Simulation summary

r2SCAN gives a Ga atom (neighbours O at 1.83, 1.84, 1.86 and 1.87 Å; nearest metal Ga at 2.88 Å; 2.1 Å from the defect) at an O vacancy (charge +2; the missing O was bonded to 4 Ga; nearest metals Ga at 2.0 Å, Ga at 2.1 Å, Ga at 2.3 Å, Ga at 2.4 Å and Ga at 3.6 Å) in amorphous gallium zinc oxide with an atomic Ga:Zn ratio of 5:1 (remark: such values missed their lab check; a learned potential made the glass) a quadrupole coupling C_Q of ⁷¹Ga of 15.3 MHz and a field-gradient asymmetry η of 0.72.